compound  space group  system  functional  result
WMo2S3Se3  Cm  sheet, 2 layers  PBE+D3(BJ)  ⟨d_NN⟩ 2.443 Å; vertical distance between the top and bottom atoms 9.704 Å; average layer spacing d_avg 6.264 Å
WTeO₆  R-3, no. 148  (10-10) face, thickness t = 7.3 Å  DFT-PBEsol  ⟨d_NN⟩ 1.812 Å; slab thickness d between the centres of the outermost atoms 8.504 Å; minimum nearest-neighbour distance 1.697 Å
Au₂S₃  Fdd2, no. 43  (010) face, thickness t = 10.6 Å  DFT-PBEsol  ⟨d_NN⟩ 2.331 Å
NaNO2  Imm2  (010) surface, 13.5 Å film  DFT-r2SCAN  ⟨d_NN⟩ 1.541 Å; slab thickness d between the centres of the outermost atoms 12.90 Å; minimum nearest-neighbour distance 1.242 Å
PdCoOSe  R3m, no. 160  (11-20) face, thickness t = 4.8 Å  DFT-PBE  ⟨d_NN⟩ 2.012 Å; slab thickness d between the centres of the outermost atoms 3.620 Å; minimum nearest-neighbour distance 1.830 Å
Ta3B2  P4/mbm  (100) surface, 9.3 Å film  DFT-PBE  ⟨d_NN⟩ 2.172 Å; slab thickness d between the centres of the outermost atoms 8.071 Å; minimum nearest-neighbour distance 1.789 Å
half-Heusler TaFeSb  F-43m  (110) surface, 6.2 Å film  DFT-r2SCAN  ⟨d_NN⟩ 2.484 Å; slab thickness d between the centres of the outermost atoms 4.484 Å; minimum nearest-neighbour distance 2.430 Å
NiPtO₄  P2/m, no. 10  isolated sheet, number of layers: 1  rev-vdW-DF2  ⟨d_NN⟩ 1.923 Å; vertical distance between the top and bottom atoms 1.940 Å; cell length a 2.983 Å; length of lattice vector b 5.155 Å
Ru₂IrNi₂Al₅  P4mm, no. 99  (110) face, thickness t = 6.3 Å  DFT-PBEsol  ⟨d_NN⟩ 2.491 Å; slab thickness d between the centres of the outermost atoms 4.427 Å; minimum nearest-neighbour distance 2.364 Å
GeBi₂Te₄  R3m, no. 160  isolated sheet, number of layers: 1  rev-vdW-DF2  ⟨d_NN⟩ 3.030 Å; vertical distance between the top and bottom atoms 11.33 Å; cell length a 4.308 Å
rock-salt ZrC  Fm-3m, no. 225  (001) face, thickness t = 7.1 Å  DFT-PBE  ⟨d_NN⟩ 2.293 Å; slab thickness d between the centres of the outermost atoms 4.645 Å; minimum nearest-neighbour distance 2.263 Å
CaLaCd₂  -  (110) slab, thickness of about 11 Å, with substitution of the outermost Ca by Sc  DFT-PBEsol  ⟨d_NN⟩ 3.128 Å; vertical distance between the top and bottom atoms 8.065 Å; nearest-neighbour distance from a substitution site to the rest of the slab 2.970 Å